LaFe₃B₄O₁₂ in No. 155, (0001) plane strained biaxially by +1.5%, remaining dimensions unchanged
functional: DFT-r2SCAN
remark: not the ground state
max. atomic spin moment ms: 4.191 Bohr magnetons
E_strained − E_unstrained: 6.429 meV per atom
mean in-plane normal stress in the tension-positive convention: 7.048 GPa